BLYP gives Sc₆Ga₂C in Fm-3m (remark: doubtful: it includes the strain energy of another functional's geometry) a formation energy from the elements of -0.56 eV atom⁻¹. OFR2 gives NiAuSn₄ in P4/mmm a computed band-gap energy of 0.00 eV. optPBE-vdW predicts that KZrNO5 in C2/c has a computed direct gap Eg,dir of 2.852 eV. GGA-PBEsol gives ScAgSn in P-6m2 an electronic DOS in a window of about ±0.2 eV centered on the Fermi energy of 0.561 states/eV per atom, a Fermi-surface average of vF of 4.691 10⁵ m/s, a direction-averaged Drude plasma frequency of 4.148 eV, a free-carrier plasma energy in the ab plane of 3.606 eV, a Drude plasma frequency for light polarized along c of 5.060 eV and a direction-averaged ρλ of 15.06 10⁻¹⁶ Ω m².